Simulation summary

Hf₄Ir₂Mn in R-3m | r²SCAN | formation energy per atom -0.66 eV/atom
InNb₂Rh₂ in P4/mbm | r²SCAN | formation energy per atom -0.40 eV/atom
YGaGe in Cc | r²SCAN | formation energy per atom -0.72 eV/atom
Ag₈La₃Zn₃ in C2/m | r²SCAN | formation energy per atom -0.26 eV/atom
Sc3MnNi2 in P4/mmm | r²SCAN | formation energy per atom -0.32 eV/atom
BiLaY in Cmcm | r2SCAN+rVV10 | formation energy per atom -0.78 eV/atom
B₂Mg₂NiRh₅ in P4/mbm | r²SCAN | formation energy per atom -0.49 eV/atom
Na₂P₂Rb₂Se₆ in C2/m | r2SCAN+rVV10 | formation energy per atom -0.90 eV/atom
Ti2CrNiRh2Al2 in P-4m2 | r²SCAN | formation energy per atom -0.74 eV/atom
CrHf₃Te₈ in R-3m | r2SCAN+rVV10 | formation energy per atom -0.81 eV/atom
ErGaIr in Pnma | r²SCAN | formation energy per atom -0.99 eV/atom
Ba₂CeS₆U in P2₁/c | r2SCAN+rVV10 | formation energy per atom -2.20 eV/atom
InK₂O₆Pu in Fm-3m | r²SCAN | formation energy per atom -2.19 eV/atom
Np₂Rb₃ScTe₆ in C2/m | r2SCAN+rVV10 | formation energy per atom -1.44 eV/atom
Ba3Ce2UN6 in C2/m | r²SCAN | formation energy per atom -1.33 eV/atom
Zn₄Zr in Imma | r²SCAN | formation energy per atom -0.25 eV/atom
Ga₃Ge₂La₃Zn in P-62m | r²SCAN | formation energy per atom -0.68 eV/atom
Cs2AlBSe4 in C2 | r2SCAN+rVV10 | formation energy per atom -1.06 eV/atom
AgBa₈Pd₅ in I-4 | r²SCAN | formation energy per atom -0.46 eV/atom
InK₃Sb₂ in Ibam | r2SCAN+rVV10 | formation energy per atom -0.56 eV/atom
CrSb₂Zr₅ in I4/mcm | r²SCAN | formation energy per atom -0.54 eV/atom
CNi₂Rh₄Sc₂ in I4/mmm | r²SCAN | formation energy per atom -0.63 eV/atom
Co₄Y₅ in C2/m | r²SCAN | formation energy per atom -0.04 eV/atom
CuMn2O4 in Imma | r2SCAN+U | formation energy per atom -1.65 eV/atom
MgCoAl5 in P4/mmm | r²SCAN | formation energy per atom -0.17 eV/atom
GaMg₆Sn₂ in Immm | r²SCAN | formation energy per atom -0.20 eV/atom
CeNa₂Te₄U in P2/m | r2SCAN+rVV10 | formation energy per atom -1.36 eV/atom
Ti3Ru4Al in I4/mmm | r²SCAN | formation energy per atom -0.86 eV/atom
BaIrSi₃ in I4mm | r²SCAN | formation energy per atom -0.56 eV/atom
TiZn₅ in Immm | r²SCAN | formation energy per atom -0.10 eV/atom
Y4Nb2Al3C3 in C2/c | r²SCAN | formation energy per atom -0.52 eV/atom
AsBaNi₂Sb in I4mm | r²SCAN | formation energy per atom -0.65 eV/atom